First-principles data

With r2SCAN+rVV10, we obtain for the reaction O-H* + InCl3 → O-InCl2* + HCl (first ligand exchange) on a-InGaZnO4 at a surface coverage of 6.9 OH/nm² (A_cell = 1.16 nm²) (remark: one patch of a glass that a learned potential made) a length of the newly formed In–O bond in the product of 1.99 Å.